First-principles data

Ag2Al5 (space group C2/m), on the lattice of Co2Al5
functional: HSE06
density of states within about 0.2 eV of the Fermi level: 0.256 states/eV per atom

Hf2PZr2 (space group P-3m1)
functional: HSE06
density of states within about 0.2 eV of the Fermi level: 0.664 states/eV per atom

PPdZn (space group F-43m)
functional: rMS-RPBEl
density of states within about 0.2 eV of the Fermi level: 0.431 states/eV per atom
mean Fermi velocity: 7.249 10⁵ m/s

BaInSnZn2 (space group I-4m2)
functional: PBEsol
density of states within about 0.2 eV of the Fermi level: 0.387 states/eV per atom
shear modulus (Hill average): 28.50 GPa
Young's modulus (Hill average): 71.71 GPa
elastic constant C11: 74.91 GPa
elastic constant C12: 25.37 GPa
elastic constant C13: 42.16 GPa

Pt2Se6Sn (space group P-3m1), +1% isotropic strain within the (0001) plane
functional: LDA
density of states within about 0.2 eV of the Fermi level: 0.147 states/eV per atom

Mg3Zr2 (space group R-3m)
functional: PBEsol
density of states within about 0.2 eV of the Fermi level: 0.809 states/eV per atom

Al2B (space group P6_3/mmc), cell parameters taken from Al2C
functional: HSE06+D3(BJ)
density of states within about 0.2 eV of the Fermi level: 0.293 states/eV per atom

Ag3AuPt2 (space group P4/mmm), at 3 GPa
functional: PBEsol
density of states within about 0.2 eV of the Fermi level: 0.461 states/eV per atom